First-principles data

With DFT-PBEsol, we obtain for AgAl4InSe8 in P-42m, No. 111 an effective mass of electrons of 0.18 m₀.
Calculations on ordered Zr0.25Ti0.75NiGe in P-43m, No. 215 with r2SCAN+rVV10 yield an effective mass of electrons of 0.87 m₀.
With DFT (LDA), we obtain for ordered AgBTe0.25S0.25Se1.5 in P1, No. 1 an effective mass of electrons of 0.22 m₀.
Calculations on Al2InGaSe2S2 in Cm with r2SCAN+D3(BJ) (remark: doubtful) yield an effective mass of electrons of 0.56 m₀.